Computed values

At the DFT (r2SCAN) level, ordered Rb$_{0.4}$K$_{0.6}$ReO$_4$ (I$\bar{4}$, no. 82) shows an energy of formation of -2.05 eV/atom.
At the DFT (r2SCAN) level, Mg2SnO4 (R3m) (no spin) shows a computed least direct gap of 1.67 eV.
At the hybrid DFT (HSE06) level, Sc$_2$Ta$_3$N$_7$ (C2/m, no. 12) shows a computed least direct gap of 1.66 eV.
At the DFT (r2SCAN) level, KAu$_4$In$_2$ (I4/mmm, no. 139) shows a bulk modulus of 71 GPa.
At the r²SCAN+rVV10 level, ordered Hg$_{0.8}$Cd$_{0.2}$Se (I$\bar{4}$m2, no. 119) shows a volume of 28.9 Å³/atom.
At the DFT (r2SCAN) level, CaB$_3$N$_4$H (P2$_1$/c, no. 14) shows a bulk modulus of 83 GPa.
According to r²SCANh, CuTaO$_3$ (Pnma, no. 62) has a net moment of 0.00 μB/atom.
At the DFT (r2SCAN) level, Sc$_{23}$SnSe$_{24}$S$_{24}$ (P1, no. 1) shows a computed band gap of 0.37 eV.
At the DFT (r2SCAN) level, MgPt$_4$P (P4/mmm, no. 123) shows a bulk modulus of 143 GPa.
According to r²SCAN+U, Cr$_5$O$_{12}$ (Pbcn, no. 60) has a volume of 14.1 Å³/atom.
According to DFT (r2SCAN), the (01$\bar{1}$2) facet of Ti$_2$W (P$\bar{3}$m1, no. 164) has a work function of 3.88 eV.
According to r²SCAN+U, BeCr2O4 (Pnma) has a volume of 9.1 Å³/atom.
At the DFT (r2SCAN) level, the (10-16) surface of Mg2RhTe3 (P63/mmc) shows a work function of 4.12 eV.
According to DFT (r2SCAN), the (112) facet of HfNbAl$_2$ (I4/mmm, no. 139) has a surface energy of 1.87 J/m2.
According to the study of adsorption in HSE06+D4 (starting from r²SCAN+rVV10's structures), the (100) facet of MgIn$_2$SnN$_4$ (I$\bar{4}$, no. 82) has an adsorption energy of O by HSE06+D4 of -0.58 eV.
At the hybrid DFT (HSE06) level, ordered Ba$_2$Zr$_{0.75}$Ti$_{0.25}$Se$_{0.5}$S$_{3.5}$ (Cmmm, no. 65) shows a computed least direct gap of 1.01 eV and a computed band gap with spin-orbit coupling of 1.01 eV.
At the the Wannier-Mott model (on r²SCAN's masses and permittivity) level, Y7As3Se6 (C2/m) (remark: by the Wannier-Mott model) shows a computed binding energy of the exciton that the optical gap counts of 0.03 eV.
At the DFT (r2SCAN) level, the (110) surface of MgAlTaWN4 (Pmn21) shows a surface energy of 2.55 J/m2.
At the HSE06, as a correction to r²SCAN+rVV10 level, the (010) surface of Zn4Ga7O4N7HF (Pmn21) shows an ionisation energy by HSE06 of 9.58 eV and an electron affinity by HSE06 at the most stable face of 7.10 eV.
According to DFT (r2SCAN), BeHfN$_2$ (P3m1, no. 156) has a density of 8.60 g/cm³, an energy above competing phases of 148 meV/atom and a cohesive energy of 6.41 eV/atom.
At the hybrid DFT (HSE06) level, Ba$_2$ZrNbO$_6$ (R$\bar{3}$, no. 148) shows a computed least direct gap of 2.15 eV.
At the r²SCAN+rVV10 level, a neutral I vacancy in KBa2BiI2 (P-3m1) shows a change of the net moment by a vacancy of 1 μB.
According to DFT (r2SCAN), Eu$_2$Hf$_7$N$_{11}$ (C2/m, no. 12) (remark: the magnetic order is undecided) has a net moment of 0.64 μB/atom.
According to DFT (r2SCAN), NaLaHf$_2$S$_6$ (C2/m, no. 12) has a density of 4.50 g/cm³, an energy above competing phases of 67 meV/atom and a cohesive energy of 5.45 eV/atom.